DFT results

| crystal | symmetry | system | functional | remark | result | observed |
|---|---|---|---|---|---|---|
| Ca$_{3}$Ga$_{3}$Si$_{2}$TaO$_{14}$ | #150 | - | HSE06+BSE | - | ground-state direct-exciton binding energy 1.103 eV; E$_{opt}$ (first bright exciton) 4.838 eV; BSE refractive index at 589 nm 1.892 | - |
| K2AlH5 | P4/mmm | - | HSE06+BSE | - | ground-state direct-exciton binding energy 0.858 eV; BSE refractive index at 589 nm 1.932 | - |
| K$_{2}$ScH$_{5}$ | #123 | - | HSE06+BSE | - | ground-state direct-exciton binding energy 1.894 eV; E$_{opt}$ (first bright exciton) 1.934 eV | - |
| orthorhombic perovskite yttrium scandate | - | under uniaxial strain of -3% in the [001] direction | G0W0+BSE | - | ground-state direct-exciton binding energy 0.585 eV; spectral reflectance at 589 nm 12.53 %; index of refraction at 589 nm 2.096 | - |
| SrSbAsO$_{6}$ | #149 | [1-100], [0001] shear strain component = +4.5% | HSE06+BSE | - | ground-state direct-exciton binding energy 0.767 eV; spectral reflectance at 589 nm 10.32 %; index of refraction at 589 nm 1.946 | - |
| SrInAlF$_{6}$ | #149 | same cell size and shape as CaInAlF$_{6}$ | HSE06+BSE | - | ground-state direct-exciton binding energy 1.185 eV; E$_{opt}$ (first bright exciton) 3.790 eV; BSE refractive index at 589 nm 1.773 | - |
| Na4UO5 | I4/m | - | HSE06+BSE | doubtful | ground-state direct-exciton binding energy 2.206 eV; E$_{opt}$ (first bright exciton) 3.117 eV | - |
| LiRa$_{2}$ReO$_{6}$ | #225 | - | HSE06+BSE | - | ground-state direct-exciton binding energy 1.311 eV; E$_{opt}$ (first bright exciton) 2.539 eV | - |
| TiSHBr | #160 | - | HSE06+BSE | - | ground-state direct-exciton binding energy 0.295 eV; E$_{opt}$ (first bright exciton) 1.903 eV; lowest photon energy hν with α ≥ 10 μm⁻¹ 1.801 eV | - |
| AgLi$_{2}$IrH$_{6}$ | #164 | - | HSE06+BSE | - | ground-state direct-exciton binding energy 0.519 eV; BSE refractive index at 589 nm 2.187 | - |
| Cu$_{2}$ZnCl$_{4}$ | #121 | - | HSE06+BSE | - | ground-state direct-exciton binding energy 0.487 eV; E$_{opt}$ (first bright exciton) 2.649 eV; BSE refractive index at 589 nm 1.953 | - |
| GeCl$_{3}$ | #148 | 2 GPa | G0W0+BSE | - | ground-state direct-exciton binding energy 1.243 eV; E$_{opt}$ (first bright exciton) 5.647 eV; lowest photon energy hν with α ≥ 10 μm⁻¹ 5.478 eV; spectral reflectance at 589 nm 8.157 %; index of refraction at 589 nm 1.800 | - |
| KLiMoO$_{4}$ (lithium potassium molybdate) | #82 | - | HSE06+BSE | - | ground-state direct-exciton binding energy 3.527 eV; E$_{opt}$ (first bright exciton) 3.061 eV; BSE refractive index at 589 nm 1.685 | - |
| C$_{4}$H$_{8}$N$_{2}$O$_{4}$ | #12 | [100], [010] shear strain component = +1.2% | HSE06+BSE | - | ground-state direct-exciton binding energy 2.839 eV; E$_{opt}$ (first bright exciton) 3.510 eV | - |
| MgGeO$_{3}$ (magnesium metagermanate) | #11 | under uniaxial strain of +1.5% in the [010] direction | HSE06+BSE | - | ground-state direct-exciton binding energy 0.738 eV; E$_{opt}$ (first bright exciton) 4.498 eV; BSE refractive index at 589 nm 1.811 | unstrained MgGeO3 (phase not stated): refractive index = 1.759 (at 589 nm, greatest principal value) |
| tetragonal barium molybdate | - | - | HSE06+BSE | - | ground-state direct-exciton binding energy 2.054 eV; E$_{opt}$ (first bright exciton) 3.974 eV; BSE refractive index at 589 nm 1.939 | - |
| RbLiSnF6 | P312 | - | G0W0+BSE | - | ground-state direct-exciton binding energy 3.214 eV; E$_{opt}$ (first bright exciton) 7.419 eV; BSE refractive index at 589 nm 1.394 | - |
| α-magnesium sesquicarbide | - | - | HSE06+BSE | - | ground-state direct-exciton binding energy 0.662 eV; E$_{opt}$ (first bright exciton) 3.062 eV; BSE refractive index at 589 nm 2.540 | - |
| SrPbZn2Cl8 | I-4 | - | HSE06+BSE | - | ground-state direct-exciton binding energy 0.735 eV; E$_{opt}$ (first bright exciton) 4.756 eV; lowest photon energy hν with α ≥ 10 μm⁻¹ 4.571 eV; spectral reflectance at 589 nm 12.35 %; index of refraction at 589 nm 2.083 | - |
| Rb2TeO2F4 | I4/m | - | G0W0+BSE | - | ground-state direct-exciton binding energy 3.258 eV; E$_{opt}$ (first bright exciton) 4.817 eV; lowest photon energy hν with α ≥ 10 μm⁻¹ 4.738 eV; spectral reflectance at 589 nm 3.661 %; index of refraction at 589 nm 1.473 | - |
| BiVO$_{4}$ (BVO) | #63 | - | HSE06+BSE | - | ground-state direct-exciton binding energy 0.530 eV; E$_{opt}$ (first bright exciton) 2.805 eV; spectral reflectance at 589 nm 17.92 %; index of refraction at 589 nm 2.468 | BiVO4 (phase not stated): refractive index = 2.45 (at 670 nm, mean index) |
| AlSiO$_{3}$ | #162 | +2% axial strain along [1-100] at fixed cross-section | HSE06+BSE | doubtful: the reference from which the result counts may be unsound | ground-state direct-exciton binding energy 1.011 eV | - |
| Mg2LaTaO6 | C2/m | - | HSE06+BSE | doubtful | ground-state direct-exciton binding energy 0.660 eV; E$_{opt}$ (first bright exciton) 4.106 eV; BSE refractive index at 589 nm 2.054 | - |
| MgVO$_{3}$ | #63 | under biaxial strain of -2% in the (010) plane | HSE06+BSE | - | ground-state direct-exciton binding energy 3.232 eV; E$_{opt}$ (first bright exciton) 2.748 eV | - |
| C$_{2}$H$_{3}$P | #36 | 4.5 GPa | HSE06+BSE | - | ground-state direct-exciton binding energy 0.948 eV; BSE refractive index at 589 nm 2.330 | - |
| KO (potassium peroxide) | #64 | +1.5% axial strain along [100] at fixed cross-section | HSE06+BSE | - | ground-state direct-exciton binding energy 2.553 eV; E$_{opt}$ (first bright exciton) 3.092 eV | - |
| tetragonal lanthanum vanadate | #141 | under biaxial strain of +0.75% in the (001) plane | HSE06+BSE | doubtful | ground-state direct-exciton binding energy 1.093 eV; E$_{opt}$ (first bright exciton) 4.077 eV; BSE refractive index at 589 nm 2.095 | - |
| SrHOF | #186 | - | HSE06+BSE | - | ground-state direct-exciton binding energy 1.216 eV; E$_{opt}$ (first bright exciton) 5.387 eV; BSE refractive index at 589 nm 1.642 | - |
| CaTiF$_{6}$ (calcium hexafluorotitanate) | #225 | - | HSE06+BSE | - | ground-state direct-exciton binding energy 4.035 eV; E$_{opt}$ (first bright exciton) 4.141 eV; BSE refractive index at 589 nm 1.544 | - |
| Si$_{2}$H$_{7}$NS | #9 | under biaxial strain of +0.75% in the (001) plane | HSE06+BSE | - | ground-state direct-exciton binding energy 0.570 eV; E$_{opt}$ (first bright exciton) 3.503 eV; BSE refractive index at 589 nm 2.115 | - |
| C$_{10}$H$_{8}$N$_{2}$ | #14 | 3 GPa | HSE06+BSE | - | ground-state direct-exciton binding energy 0.957 eV; E$_{opt}$ (first bright exciton) 2.958 eV; BSE refractive index at 589 nm 2.047 | - |
| Mg$_{2}$GaVO$_{6}$ | #146 | - | G0W0+BSE | - | ground-state direct-exciton binding energy 0.896 eV; E$_{opt}$ (first bright exciton) 3.417 eV; BSE refractive index at 589 nm 2.136 | - |